{"compound": "Al₉Rh₈Ti₁₃", "space_group": "R3m", "method": "DFT (r2SCAN)", "electrons per atom (filled shells, Ti 3d)": 2.9, "band centre from the Fermi level (filled shells, Ti 3d) [eV]": -1.94, "electrons per atom (filled shells, Rh 4d)": 8.3, "band centre from the Fermi level (filled shells, Rh 4d) [eV]": -3.57, "electrons per atom (filled shells, Al 3p)": 2.4, "band centre from the Fermi level (filled shells, Al 3p) [eV]": -3.14}
{"compound": "CuPt₆W", "space_group": "P4/mmm", "method": "DFT (r2SCAN)", "electrons per atom (filled shells, W 5d)": 4.7, "band centre from the Fermi level (filled shells, W 5d) [eV]": -4.10, "electrons per atom (filled shells, Pt 5d)": 8.9, "band centre from the Fermi level (filled shells, Pt 5d) [eV]": -3.84, "electrons per atom (filled shells, Cu 3d)": 9.8, "band centre from the Fermi level (filled shells, Cu 3d) [eV]": -2.05}
{"compound": "Zn₃Au₂IrY₃", "space_group": "P6̄2m", "method": "DFT (r2SCAN)", "electrons per atom (filled shells, Zn 3d)": 10, "band centre from the Fermi level (filled shells, Zn 3d) [eV]": -7.29}
{"compound": "AlMgCsF₆", "space_group": "Imma", "method": "DFT (r2SCAN)", "electrons per atom (filled shells, Cs 5p)": 5.9, "band centre from the valence band top (filled shells, Cs 5p) [eV]": -4.38, "electrons per atom (filled shells, Al 3p)": 0.5, "band centre from the valence band top (filled shells, Al 3p) [eV]": -3.54, "electrons per atom (filled shells, F 2p)": 5.8, "band centre from the valence band top (filled shells, F 2p) [eV]": -1.72}